Computed values

| crystal | space group | theory | result |
|---|---|---|---|
| H6NaSrY | P-6 | r²SCAN | mass density 3.06 g/cm3; energy of cohesion 2.94 eV/atom |
| Al6Ge5 | R-3c | r²SCAN | mass density 3.95 g/cm3; energy relative to competing phases 45 meV/atom; energy of cohesion 3.68 eV/atom |
| I2STl4 | Pbam | r²SCAN+rVV10 | mass density 7.12 g/cm3; energy relative to competing phases 65 meV/atom; energy of cohesion 2.74 eV/atom |
| Al6CoFe5 | P2/m | r²SCAN | mass density 5.61 g/cm3; energy relative to competing phases 48 meV/atom; energy of cohesion 4.38 eV/atom; electronic DOS g(E_F) 0.48 per eV per atom |
| CuSn2Sr | Cmcm | r²SCAN | mass density 6.33 g/cm3; energy relative to competing phases -7 meV/atom; energy of cohesion 3.52 eV/atom; electronic DOS g(E_F) 0.32 per eV per atom |
| Bi4Fe3MnO12 | P1 | r²SCAN+U | mass density 7.73 g/cm3; energy relative to competing phases 24 meV/atom |
| Sb2Se | P-3m1 | rev-vdW-DF2 | mass density 6.15 g/cm3; energy relative to competing phases 5 meV/atom; electronic DOS g(E_F) 0.06 per eV per atom |
| NiRh2Te4 | C2/m | r²SCAN | mass density 8.48 g/cm3; energy relative to competing phases 55 meV/atom; energy of cohesion 3.88 eV/atom; electronic DOS g(E_F) 0.31 per eV per atom |
| F6NiPb | R-3 | r²SCAN+U | mass density 5.87 g/cm3; energy relative to competing phases -26 meV/atom |
| As2Mg2Zn | P21/m | r²SCAN | mass density 4.30 g/cm3; energy relative to competing phases 17 meV/atom; energy of cohesion 2.72 eV/atom |
| Bi2Li3Y | P-3m1 | rev-vdW-DF2 | mass density 6.53 g/cm3; energy relative to competing phases -17 meV/atom; electronic DOS g(E_F) 0.06 per eV per atom |
| Al2GeZr | I4/mmm | r²SCAN | mass density 5.23 g/cm3; energy relative to competing phases 36 meV/atom; energy of cohesion 4.66 eV/atom; electronic DOS g(E_F) 0.40 per eV per atom |